formula, space group, case, theory, remark, result
D022 tantalum trialuminide, -, "substitutional In impurity at the Ta site, site fraction 1/9", DFT-r2SCAN, -, substitutional energy 3.59 eV
platinum pernitride, -, "(001) film, ~12 Å thick, outermost N replaced by As", DFT-PBEsol, doubtful: the gap is so narrow that the bands may be crossed or inverted, computed E_g^dir 0.170 eV
Fe4Co2SnSi, P-4m2, -, DFT-PBEsol, -, unit-cell edge length a 3.992 Å; unit-cell edge length c 5.857 Å; ρ 8.681 g/cm3; average distance from each atom to its closest neighbor 2.442 Å; avg. distance from Fe to its 8 NNs 2.477 Å
tetragonal CaScSb, "P4/nmm, no. 129", "neutral vacant Sb site, 24-atom simulation cell, with respect to the elemental phases", OFR2, doubtful: it includes the strain energy of another functional's geometry, E_form 3.84 eV
trigonal Ti2TaAlC2, "P-3m1, no. 164", -, DFT-PBEsol, -, formation energy from the elements -0.80 eV/atom
triclinic In7PAs4Sb2, "P1, no. 1", "neutral As self-interstitial, 28 atoms/cell", DFT-r2SCAN, -, largest atomic shift in the host crystal 0.845 Å
tetragonal SrHfIr2Al, "I-4m2, no. 119", "(100) face, t_film = 12.7 Å", optB88-vdW, -, average DOS within approximately ±0.2 eV of the Fermi level 0.535 states/eV per atom
monoclinic Co4P4TeSe3, "Pc, no. 7", -, evGW@r2SCAN, -, computed band-gap energy 1.40 eV
cubic Pd3In7, "Im-3m, no. 229", "substitutional Hf impurity at the In site (7-fold site), site fraction 1/28", DFT-PBEsol, -, substitutional energy 0.58 eV
trigonal AsSeCl, "P3m1, no. 156", -, rVV10, -, unit-cell edge length a 3.785 Å; unit-cell edge length c 5.960 Å; ρ 4.251 g/cm3; average distance from each atom to its closest neighbor 2.683 Å; avg. distance from Se to its 3 NNs 2.633 Å
monoclinic ordered In0.125Ga0.875N, "Pm, no. 6", "substitutional C impurity at the N site (site 7 of 8), site fraction 1/16", DFT-PBEsol, -, computed maximum gap around the Fermi energy 1.202 eV; computed E_LUMO − E_HOMO 0.000 eV
triclinic Rb2In2PoTe, "P-1, no. 2", -, BEEF-vdW, doubtful: it includes the strain energy of another functional's geometry, formation energy from the elements -0.63 eV/atom